180° domain wall on (010) in polar orthorhombic (Pca21) Hf0.944La0.028Ta0.028O2, tetragonal order parameter not reversed, polar layers in phase, one randomly generated arrangement with 216 sites by PBEsol on r²SCAN+rVV10 geometries (remark: not checked against measurements; its three steps pass no Ta) -> mean domain-wall migration barrier for a flat wall moving one step, oxygen staying in its cation tetrahedron 68 mJ/m²